Calculated properties

At the rev-vdW-DF2 level, monoclinic Sn2VS3Te2Se (Cm, monoclinic) (keeping the TaSn2S3Te2Se lattice) shows a net magnetic moment of 0.08 μB per atom.
At the PET-MAD-S 1.6 (machine-learned potential) level, In3GaAsSb3 (Pm) shows a formation energy of -0.26 eV per atom.
At the GAM level, monoclinic C6H8N2O2 (P21/c, monoclinic) shows a calculated smallest direct gap of 2.384 eV.
According to r²SCAN, tetragonal Nb3TaRb4N8 (P-4, tetragonal) has a mean electron effective mass of 0.58 electron masses.
According to HSE03, Sr2InBi5 (Cmmm) (remark: without LO-TO splitting) has a highest zone-center phonon frequency of 129 cm⁻¹.
According to PET-OMat-S (machine-learned potential), tetragonal AuFe2CrN (P4/mmm, tetragonal) has a volume of 11.7 Å³ per atom.
According to B3LYP, Cs2AgAuCl6 (I4/mmm) (+0.8% uniaxial strain along [001]) has a calculated smallest direct gap of 1.585 eV.
According to r²SCAN, monoclinic TaYO4 (P21, monoclinic) has a shortest distance from Ta to another atom of 1.965 Å.